Within rev-vdW-DF2, SnPb7Se4Te4 [Pm] ((010) in-plane biaxial strain of -0.8%) is found to have a strain-induced change in total energy of 1.122 meV per atom and an avg. in-plane stress (+ = tension) of -0.703 GPa.

Sc6FeAg2 [Amm2] ((010) in-plane biaxial strain of -0.8%) was studied in MACE-MPA-0 (machine-learned potential) (remark: doubtful), where its strain-induced change in total energy equals 0.424 meV per atom and its avg. in-plane stress (+ = tension) equals -0.407 GPa.

Al5BNP3As2 [Pm] ((100) in-plane biaxial strain of +2%) was studied in r2SCAN, where its strain-induced change in total energy equals 8.597 meV per atom and its avg. in-plane stress (+ = tension) equals 3.820 GPa.

Zn4Hg3Se3Te4 [R3m] ((0001) in-plane biaxial strain of -1%) was studied in Stillinger-Weber (force field), where its strain-induced change in total energy equals 1.476 meV per atom and its avg. in-plane stress (+ = tension) equals -0.872 GPa.

CoAu5 [P4/mmm] (+0.75% biaxial strain in the (001) plane) was studied in MACE-MPA-0 (machine-learned potential), where its strain-induced change in total energy equals 0.385 meV per atom and its avg. in-plane stress (+ = tension) equals 0.469 GPa.

Within PET-MAD-S 1.6 (machine-learned potential), SnGe3Pb6 [I-4m2] (+3% biaxial strain in the (001) plane) is found to have a strain-induced change in total energy of 9.833 meV per atom and an avg. in-plane stress (+ = tension) of 1.439 GPa.

Within PET-MAD-S 1.6 (machine-learned potential), KLiZn3O4 [Cm] (+0.5% biaxial strain in the (001) plane) is found to have a strain-induced change in total energy of 0.254 meV per atom and an avg. in-plane stress (+ = tension) of 0.655 GPa.

Ca3GeO5 [P-43m] ((001) in-plane biaxial strain of -0.5%) was studied in r2SCAN, where its strain-induced change in total energy equals 0.272 meV per atom and its avg. in-plane stress (+ = tension) equals -0.475 GPa.

Within r2SCAN, MoCo4Al5 [P4/mmm] ((100) in-plane biaxial strain of -3%) (remark: doubtful) is found to have a strain-induced change in total energy of 19.91 meV per atom.

Within PET-OMat-S (machine-learned potential), B2 MnPd [Pm-3m] ((001) in-plane biaxial strain of -1.2%) (remark: not the ground state) is found to have a strain-induced change in total energy of -0.513 meV per atom and an avg. in-plane stress (+ = tension) of 0.338 GPa.

Within SevenNet-0 (machine-learned potential), Li14MnCuO9 [P3] ((0001) in-plane biaxial strain of +1%) is found to have a strain-induced change in total energy of 0.629 meV per atom and an avg. in-plane stress (+ = tension) of 1.089 GPa.

C12H16CdN2S8 [C2/m] ((010) in-plane biaxial strain of -0.8%) was studied in r2SCAN+rVV10, where its strain-induced change in total energy equals 0.190 meV per atom and its avg. in-plane stress (+ = tension) equals -0.265 GPa.

Within PET-OMAD-S (machine-learned potential), Sr2Zn3Al5 [P-4m2] (+3% (110) biaxial strain, out-of-plane dimension fixed) is found to have a strain-induced change in total energy of 14.03 meV per atom and an avg. in-plane stress (+ = tension) of 3.404 GPa.

Within r2SCAN, Zn3SnHg2S6 [P1] (-2.4% uniaxial strain along [100]) is found to have a strain-induced change in total energy of 1.982 meV per atom and a uniaxial normal stress (compression negative) of -1.067 GPa.

H6InGaN2F6 [Cm] ((001) in-plane biaxial strain of +1%) was studied in PBEsol, where its strain-induced change in total energy equals 0.064 meV per atom and its avg. in-plane stress (+ = tension) equals 0.555 GPa.

W10O29 [P2/m] (+2.4% shear strain between [001] and [010]) was studied in PBEsol (remark: doubtful: the cells may differ in a second way, such as a distortion that only some of them made, so their differences needn't come from the stated change), where its strain-induced change in total energy equals 1.332 meV per atom.